When Ni at the coincidence-site interface formed by Ru(0001) and low (α) quartz SiO2(0001) with O termination (solute coverage 1 atom per 0.82 nm², 13:4 coincidence cell, 13.9° rotation, SiO2 strained -0.9% and -0.9%) is calculated with r2SCAN meta-GGA (remark: not checked against measurements; an idealized interface, with no sites tried inside the SiO2), the lowest segregation energy, referenced to a substitutional site in bulk Ru (negative values favour segregation) is -0.81 eV.
When orthorhombic dinickel silicide (Pnma) (Co2Si-type phase, lattice parameters b < a < c, shear deformation in the (010)[100] system with relaxation of the other stresses) is calculated with GGA-PBEsol (remark: not checked against measurements), the shear strain (engineering) at peak stress is 19.7 %.
We ran rev-vdW-DF2//r2SCAN+rVV10 on the reaction Ti(tfac)4* + 4 H* (on O) → Ti vacancy holding 4 H + Ti(tfac)4(g) (tfac = trifluoroacetylacetonate) at a top Ti atom (originally bonded to 5 O) on bare r-TiO2(110) (r = rutile) (surface unit cell of 1.15 nm²) (remark: not checked against measurements; crowded by its periodic images; sensitive to the slab's thickness) and found that its etch product desorption energy is 2.28 eV.
When P substituting for Si next to Y substituting for Zr in tetragonal zirconium silicate (I4_1/amd) (charge 0, atom: P with 4 O at 1.53 to 1.55 Å, part of the defect) is calculated with PBEsol ΔSCF on r2SCAN geometries (remark: such values missed their lab check, which had only other elements), the P 2p XPS chemical shift vs. P on the Si site (q = +1) is -0.39 eV.
When the transfer of one hydrogen atom from CH3OH* to the surface, leaving CH3O*, on Rh(211) initially covered with 1.7 EtCp groups/nm² (1.78 nm² surface supercell) is calculated with optB88-vdW//rev-vdW-DF2 (remark: the same calculation in rev-vdW-DF2 missed its lab check on clean surfaces' barriers; any barrier to entering the layer is left out), the energy of the activated complex relative to the reactant in the gas phase is -0.18 eV.
We ran r2SCAN meta-GGA on S substituting for O next to a missing O atom in m-hafnium oxide (3-fold Hf-coordinated O site (mean distance 2.08 Å) and 3-fold Hf-coordinated O site (mean distance 2.08 Å), total magnetic moment 0 μB for q = 0 and 1 μB for q = -1, metastable configuration for q = 0) (remark: one charge is never the lowest (negative U); the host also self-traps holes; such energies were too low in their lab check) and found that its vertical PL energy, valence band hole captured by the defect at q = -1 is 3.71 eV.
We ran DD-r2SCAN on Ca substituting for Al next to the H interstitial in alpha-alumina (R-3c) (lowest-energy structure taken separately for each charge) (remark: not checked against measurements) and found that its ΔV_rel (q = +1, EF = EV) is 14.3 Å3 and its relaxation volume in charge state +1 with the Fermi level at the conduction band minimum is 22.3 Å3.
We ran r2SCAN meta-GGA on Se-substituted cubic BN (F-43m) ([Se] = 1.3×10²¹ cm⁻³, 1.56% of N sites) (neutral dopants in a periodic supercell, lattice constants fixed at the undoped r2SCAN values, -43m site symmetry) (remark: not checked against measurements) and found that its mean nearest-neighbour distance of selenium is 1.843 angstrom, its off-site displacement of the selenium atom is 0.00 angstrom and its average first-shell distance around the replaced atom in the undoped lattice is 1.563 angstrom.
When the band of the Mo-Cl stretch of Cl bonded to Mo (one mode per cell) at the reacting site after the step MoO2Cl2 → MoO2Cl* + Cl* on bare bixbyite In2O3(111) (1.8 nm² cell) is calculated with GGA-PBEsol (remark: not checked against measurements; other bonds also changed, which the equation doesn't show; the product may have lower forms), the surface-normal component of the infrared intensity per cell is 65 km/mol.
We ran B2GP-PLYP-D3(BJ)//ωB97X-D3(BJ) on the gas-phase ion-pair formation e⁻ + Ru(NH2)(hfac)(CO)2 → Ru(NH2)(CO)2⁺ + hfac⁻ + e⁻ (hfac: hexafluoroacetylacetonato) (remark: not checked against measurements; a ground state's spin is unsure) and found that its thermochemical reaction threshold ΔE(0 K) is 7.71 eV.
We ran r2SCAN+rVV10//rev-vdW-DF2 on H loss from SiH4* to give SiH3* and H* on the Si-terminated (110) facet of Mo3Si already carrying 7.4 Br adatoms per nm² (1.35 nm² surface supercell) (remark: the same calculation in rev-vdW-DF2 missed its lab check on clean surfaces' barriers; it binds differently on the clean surface) and found that its transition-state energy relative to that on the clean surface, both referenced to the gas phase is 1.74 eV.
We ran r2SCAN with HSE06 band edges on Pd on Al's site in Ga7AlAs8 (F-43m) (an ordered alloy) (remark: spin-orbit coupling matters here, and is left out; less sure for a partly filled d or f shell; a charge may not be stable; a lower state may be missing) and found that its ε(−/2−) − Ev is 1.20 eV and its Ec − ε(−/2−) is 0.28 eV.